DFT results

- Mo3Al (Pm-3n), Cr3Si-type structure, in shear on (001) along [010], other stresses relaxed: r2SCAN meta-GGA length of the most stretched Mo–Al bond at 17.5% shear strain 2.974 angstrom, length of the most stretched Mo–Al bond at 21% shear strain 3.023 angstrom, length of the most stretched Mo–Al bond at 24.5% shear strain 3.073 angstrom, length of the most stretched Mo–Al bond at 28% shear strain 3.126 angstrom, length of the most stretched Mo–Al bond at 31.5% shear strain 3.188 angstrom, length of the most stretched Mo–Al bond at 35% shear strain 3.255 angstrom